When an O atom (bonded to 1 In, 1 Ga and 1 Zn; to 1 In, 1 Ga and 2 Zn without the defect; 2.45 Å from the defect) at an O vacancy holding two H (charge +2; as one H on metal and a hydroxyl; the missing O was bonded to 1 In, 1 Ga and 1 Zn; nearest metals In at 2.0 Å, Ga at 2.0 Å, Zn at 2.5 Å, Zn at 2.9 Å and Ga at 2.9 Å) in amorphous InGaZnO$_{4}$ quenched at 3 K/ps is calculated with HSE06 on r2SCAN geometries (remark: such values missed their lab check; a learned potential made the glass), the quadrupole coupling C_Q of ¹⁷O is -4.68 MHz.
We ran r2SCAN on an O atom (bonded to 1 Ga and 3 Zn; 3.01 Å from the defect) at an O vacancy holding one H (charge +1; as H on metal; the missing O was bonded to 1 Ga and 2 Zn; nearest metals Ga at 1.9 Å, Zn at 2.0 Å, Zn at 2.3 Å, In at 3.0 Å and Ga at 3.4 Å) in amorphous mixed oxide of indium, gallium and zinc in the atomic proportions 5:1:3 (remark: such values missed their lab check; a learned potential made the glass) and found that its quadrupole coupling C_Q of ¹⁷O is -1.43 MHz and its field-gradient asymmetry η is 0.43.
We ran r2SCAN with semicore states on an O atom (bonded to 2 In and 2 Zn at 1.90 to 2.25 Å) in amorphous mixed oxide of indium, gallium and zinc in the atomic proportions 5:1:6 (quenched, defect-free, sample ID 4) (remark: such values missed their lab check; a learned potential made the glass) and found that its quadrupole coupling C_Q of ¹⁷O is -2.56 MHz.
We ran LAK on r2SCAN geometries on an O atom (bonded to 3 In and 1 Zn; to 2 In and 1 Zn without the defect; 3.67 Å from the defect) at an O vacancy holding two H (charge +2; as one H on metal and a hydroxyl; the missing O was bonded to 4 In; nearest metals In at 2.0 Å, In at 2.1 Å, In at 2.4 Å, In at 2.6 Å and In at 3.5 Å) in amorphous indium-zinc oxide (1:1 In:Zn) (remark: such values missed their lab check; a learned potential made the glass) and found that its quadrupole coupling C_Q of ¹⁷O is 2.36 MHz.
When an O atom (bonded to 3 In and 1 Zn; 2.82 Å from the defect) at an O vacancy holding one H (charge +1; as H on metal; the missing O was bonded to 3 In; nearest metals In at 2.1 Å, In at 2.3 Å, In at 2.4 Å, In at 2.9 Å and Zn at 3.2 Å) in amorphous mixed oxide of indium, gallium and zinc in the atomic proportions 10:1:1 is calculated with LAK on r2SCAN geometries (remark: such values missed their lab check; a learned potential made the glass), the quadrupole coupling C_Q of ¹⁷O is -2.06 MHz.
We ran LAK on r2SCAN geometries on an O atom (bonded to 2 In and 2 Zn; 3.17 Å from the defect) at an O vacancy holding two H (charge 0; as two H on metals; the missing O was bonded to 1 In and 3 Zn; nearest metals Zn at 2.1 Å, Zn at 2.1 Å, Zn at 2.3 Å, In at 2.3 Å and Zn at 3.2 Å) in amorphous indium-zinc oxide (1:3 In:Zn) (remark: such values missed their lab check; a learned potential made the glass) and found that its quadrupole coupling C_Q of ¹⁷O is 1.66 MHz.
We ran LAK on r2SCAN geometries on an O atom (bonded to 4 Zn; to 3 Zn without the defect; 3.60 Å from the defect) at an O vacancy holding two H (charge 0; as two H on metals; the missing O was bonded to 4 Zn; nearest metals Zn at 1.9 Å, Zn at 2.0 Å, Zn at 2.1 Å, Zn at 2.1 Å and Zn at 3.7 Å) in amorphous mixed oxide of indium, gallium and zinc in the atomic proportions 1:1:4 (remark: such values missed their lab check; a learned potential made the glass; includes a lasting rearrangement of the glass; the sign means little, as η is near 1) and found that its quadrupole coupling C_Q of ¹⁷O is -1.68 MHz.
When an O atom (neighbours Ga at 1.87 Å (which has 4 O), In at 2.11 Å (5 O), In at 2.22 Å (6 O), In at 2.58 Å (4 O); 2.07 Å from the defect) at an O vacancy (charge 0; the missing O was bonded to 3 In and 1 Ga; nearest metals In at 1.3 Å, Ga at 2.0 Å, In at 2.4 Å, In at 2.5 Å and Zn at 3.1 Å) in amorphous In-Ga-Zn oxide (In:Ga:Zn = 1:2:1) is calculated with r2SCAN (remark: such values missed their lab check; a learned potential made the glass), the quadrupole coupling C_Q of ¹⁷O is 4.51 MHz and the field-gradient asymmetry η is 0.38.
We ran HSE06 on r2SCAN geometries on an O atom (bonded to 3 In; 3.40 Å from the defect) at an O vacancy holding one H (charge -1; as H on metal; the missing O was bonded to 3 In; nearest metals In at 1.4 Å, In at 1.9 Å, In at 2.3 Å, In at 3.1 Å and In at 3.8 Å) in In$_{2}$O$_{3}$ in the amorphous state (remark: such values missed their lab check; a learned potential made the glass; metals trap two of the electrons, and in HSE06 such forms are almost never as stable as charge +1) and found that its quadrupole coupling C_Q of ¹⁷O is 5.82 MHz.
We ran LAK on r2SCAN geometries on an O atom (bonded to 2 In, 1 Ga and 1 Zn at 1.90 to 2.29 Å) in amorphous mixed oxide of indium, gallium and zinc in the atomic proportions 2:1:1 (quenched, defect-free, sample ID 3) (remark: such values missed their lab check; a learned potential made the glass) and found that its quadrupole coupling C_Q of ¹⁷O is -2.85 MHz.
We ran r2SCAN with semicore states on an O atom (bonded to 1 Ga and 2 Zn at 1.83 to 1.97 Å) in amorphous In-Ga-Zn oxide (In:Ga:Zn = 1:3:6) (defect-free, quenched sample 1) (remark: such values missed their lab check; a learned potential made the glass) and found that its quadrupole coupling C_Q of ¹⁷O is 5.14 MHz.
When an O atom (bonded to 4 In; 2.10 Å from the defect) at an O vacancy (charge +2; the missing O was bonded to 3 In and 1 Zn; nearest metals Zn at 1.9 Å, In at 1.9 Å, In at 2.6 Å, In at 2.9 Å and In at 3.0 Å) in amorphous mixed oxide of indium, gallium and zinc in the atomic proportions 3:1:2 is calculated with LAK on r2SCAN geometries (remark: such values missed their lab check; a learned potential made the glass), the quadrupole coupling C_Q of ¹⁷O is 2.72 MHz.
When an O atom (bonded to 3 Ga; 2.80 Å from the defect) at an O vacancy holding one H (charge +1; as H on metal; the missing O was bonded to 3 Ga; nearest metals Ga at 1.7 Å, Ga at 1.9 Å, Ga at 2.1 Å, Ga at 3.3 Å and Ga at 3.4 Å) in Ga$_{2}$O$_{3}$ in the amorphous state is calculated with HSE06 on r2SCAN geometries (remark: such values missed their lab check; a learned potential made the glass), the quadrupole coupling C_Q of ¹⁷O is 6.71 MHz.
When an O atom (bonded to 1 In, 2 Ga and 1 Zn; to 1 In, 1 Ga and 1 Zn without the defect; 3.85 Å from the defect) at an O vacancy (charge +2; the missing O was bonded to 1 In and 2 Ga; nearest metals Ga at 2.2 Å, In at 2.6 Å, Ga at 3.0 Å, Zn at 3.4 Å and In at 3.5 Å) in amorphous In-Ga-Zn oxide (In:Ga:Zn = 1:3:2) is calculated with LAK on r2SCAN geometries (remark: such values missed their lab check; a learned potential made the glass; includes a lasting rearrangement of the glass; the sign means little, as η is near 1), the quadrupole coupling C_Q of ¹⁷O is 2.12 MHz.
When an O atom (bonded to 3 In and 1 Zn; 3.51 Å from the defect) at interstitial H (charge -1; as a hydroxyl; nearest metals In at 2.7 Å, In at 2.8 Å, In at 2.8 Å, In at 2.8 Å and In at 2.9 Å) in amorphous indium-zinc oxide (5:1 In:Zn) is calculated with HSE06 on r2SCAN geometries (remark: such values missed their lab check; a learned potential made the glass; metals trap two of the electrons, and in HSE06 such forms are almost never as stable as charge +1; includes a lasting rearrangement of the glass), the quadrupole coupling C_Q of ¹⁷O is 2.09 MHz.
We ran HSE06 on r2SCAN geometries on an O atom (bonded to 1 Ga and 2 Zn at 1.82 to 1.93 Å) in amorphous Ga-Zn oxide (Ga:Zn = 2:1) (defect-free, quenched sample 1) (remark: such values missed their lab check; a learned potential made the glass) and found that its quadrupole coupling C_Q of ¹⁷O is 4.96 MHz.
We ran r2SCAN on an O atom (neighbours Ga at 1.82 Å (which has 4 O), Ga at 1.92 Å (4 O), Zn at 2.08 Å (4 O), Zn at 2.30 Å (3 O); 2.85 Å from the defect) at interstitial H (charge -1; as H on metal; nearest metals Zn at 1.6 Å, Zn at 2.7 Å, Zn at 2.8 Å, Zn at 3.0 Å and Zn at 3.2 Å) in amorphous gallium-zinc oxide (1:5 Ga:Zn) (remark: such values missed their lab check; a learned potential made the glass; usually not the lowest form at this charge; includes a lasting rearrangement of the glass) and found that its quadrupole coupling C_Q of ¹⁷O is 1.54 MHz and its field-gradient asymmetry η is 0.37.
When an O atom (bonded to 2 In and 1 Ga; to 2 In and 2 Ga without the defect; 2.48 Å from the defect) at an O vacancy holding one H (charge -1; as H on metal; the missing O was bonded to 2 In and 1 Ga; nearest metals In at 2.0 Å, In at 2.0 Å, In at 3.4 Å, In at 3.4 Å and In at 3.5 Å) in amorphous indium-gallium oxide (3:1 In:Ga) is calculated with LAK on r2SCAN geometries (remark: such values missed their lab check; a learned potential made the glass; metals trap two of the electrons, and in HSE06 such forms are almost never as stable as charge +1), the quadrupole coupling C_Q of ¹⁷O is 4.14 MHz.
We ran r2SCAN on an O atom (bonded to 3 In and 1 Ga; 3.12 Å from the defect) at an O vacancy holding one H (charge -1; as H on metal; the missing O was bonded to 3 In and 1 Zn; nearest metals Ga at 1.7 Å, In at 1.7 Å, In at 2.5 Å, In at 2.9 Å and Zn at 3.2 Å) in amorphous In-Ga-Zn oxide (In:Ga:Zn = 4:1:1) (remark: such values missed their lab check; a learned potential made the glass; metals trap two of the electrons, and in HSE06 such forms are almost never as stable as charge +1; the sign means little, as η is near 1) and found that its quadrupole coupling C_Q of ¹⁷O is 2.54 MHz and its field-gradient asymmetry η is 0.97.
We ran LAK on r2SCAN geometries on an O atom (bonded to 1 In, 1 Ga and 1 Zn at 1.86 to 2.17 Å) in amorphous mixed oxide of indium, gallium and zinc in the atomic proportions 2:1:3 (quenched, defect-free, sample ID 1) (remark: such values missed their lab check; a learned potential made the glass) and found that its quadrupole coupling C_Q of ¹⁷O is 2.71 MHz.
When an O atom (bonded to 3 In and 1 Ga; 3.72 Å from the defect) at interstitial H (charge +1; as a hydroxyl; nearest metals In at 2.4 Å, In at 2.8 Å, Zn at 2.8 Å, In at 2.8 Å and In at 2.9 Å) in amorphous mixed oxide of indium, gallium and zinc in the atomic proportions 3:1:1 is calculated with LAK on r2SCAN geometries (remark: such values missed their lab check; a learned potential made the glass), the quadrupole coupling C_Q of ¹⁷O is -1.01 MHz.